compound & system & method & remark & log10 of the desorption rate constant in s⁻¹ (200 °C) & log10 of the desorption rate constant in s⁻¹ (300 °C) & log10 of the desorption rate constant in s⁻¹ (400 °C) \\
\hline
Co(tmeda)Cl2 adsorbed on Co/Si-terminated CoSi2(110) & tmeda: tetramethylethylenediamine & detailed balance with unit sticking on rev-vdW-DF2 & this method missed its lab check on binding energies; some starts fell apart, so it may be short-lived & -5.2 & -0.8 & 2.2 \\
cyclic CH$_2$CH$_2$CH$_2$CH$_2$CH$_2$CH$_2$CH$_2$CH$_2$ adsorbed on the Pt(111) surface & - & detailed balance with unit sticking on optB88-vdW//rev-vdW-DF2 & the same calculation in rev-vdW-DF2 missed its lab check on binding energies & 6.2 & 7.9 & 9.2 \\
CH$_3$CHNCH$_3$ on the θ-CuAl$_2$(101) surface terminated by Al and Cu & - & detailed balance with unit sticking on rev-vdW-DF2 & this method missed its lab check on binding energies & 4.7 & 7.0 & 8.7 \\
SiH2Br2 adsorbed on Sc/Si-terminated ScSi(010) (axes c < a < b) & - & detailed balance with unit sticking on RPBE//rev-vdW-DF2 & the same calculation in rev-vdW-DF2 missed its lab check on binding energies; an adsorbate has partly split; some starts fell apart, so it may be short-lived & -6.7 & -2.8 & -0.1 \\
adsorbed atomic I on Si-terminated Mo$_5$Si$_3$(110) & - & detailed balance with unit sticking on optB88-vdW//rev-vdW-DF2 & the same calculation in rev-vdW-DF2 missed its lab check on binding energies & -18.2 & -12.6 & -8.6 \\
SiHF$_3$ on Rh(100) & - & detailed balance with unit sticking on rev-vdW-DF2 & this method missed its lab check on binding energies; some starts fell apart, so it may be short-lived & 13.4 & 13.5 & 13.6 \\
Ru(acac)2(CO)2 adsorbed on Ru(10-11) & acac: acetylacetonate & detailed balance with unit sticking on r2SCAN+rVV10//rev-vdW-DF2 & the same calculation in rev-vdW-DF2 missed its lab check on binding energies & -37.8 & -27.3 & -19.9 \\
SiH2Br2 adsorbed on Si-terminated ZrSi2(021) (axes c < a < b) & - & detailed balance with unit sticking on rev-vdW-DF2 & this method missed its lab check on binding energies & 11.5 & 12.3 & 12.9 \\
AlCl2I adsorbate on Al/Cu-terminated η2-CuAl(001) slab (axes b < c < a) & - & detailed balance with unit sticking on RPBE//rev-vdW-DF2 & the same calculation in rev-vdW-DF2 missed its lab check on binding energies & 3.4 & 5.8 & 7.5 \\
atomic Cl adsorbed on Al-terminated D023-ZrAl3(110) & - & detailed balance with unit sticking on RPBE//rev-vdW-DF2 & the same calculation in rev-vdW-DF2 missed its lab check on binding energies & -25.0 & -18.2 & -13.4 \\
CH$_3$CHCHN(CH$_3$)CH$_3$/NiSi(010) (Ni/Si-terminated, axis convention b < a < c) & - & detailed balance with unit sticking on rev-vdW-DF2 & this method missed its lab check on binding energies & -0.5 & 3.0 & 5.5 \\
NO on Al/Ru-terminated RuAl(110) & - & detailed balance with unit sticking on rev-vdW-DF2 & this method missed its lab check on binding energies & -13.5 & -8.4 & -4.8 \\